{"formula": "cubic TiAu₂Cd", "sg": "Fm3̄m, No. 225", "xc": "PBEsol", "magnetization M [μB per atom]": 0.00}
{"formula": "tetragonal HfRu₂Si₂", "sg": "I4/mmm, No. 139", "xc": "r2SCAN", "magnetization M [μB per atom]": 0.00}